With r2SCAN, we obtain for the (001) surface of Cr2AgS4 (space group C2/m) (5.3 Å film) (remark: doubtful) a net magnetization of 0.14 μ_B/atom. Calculations on the β-U2N3 (0001) surface (11.3 Å film) with PBEsol yield a net magnetization of 0.60 μ_B/atom. With optPBE-vdW, we obtain for Co3OsGa (space group Cm) a net magnetization of 0.17 μ_B/atom. Calculations on the NiTa2O6 (100) surface (space group P4_2/mnm, no. 136) (7.1 Å film) with r2SCAN+rVV10 yield a net magnetization of 0.22 μ_B/atom.